Calculated properties

According to r²SCAN, a Zn atom (bonded to 3 O and 1 H; to 4 O without the defect; 1.63 Å from the defect) at an O vacancy holding one H (charge -1; as H on metal; the missing O was bonded to 1 In, 1 Ga and 1 Zn; nearest metals Zn at 1.6 Å, Ga at 2.0 Å, In at 2.5 Å, Ga at 3.2 Å and Zn at 3.7 Å) in InGaZnO4 in a low-density amorphous state at 4.75 g/cm³ (remark: such values missed their lab check; a learned potential made the glass; metals trap two of the electrons, and in HSE06 such forms are almost never as stable as charge +1) has a C_Q(⁶⁷Zn) of -19.7 MHz and an asymmetry parameter of the nuclear quadrupole interaction of 0.55.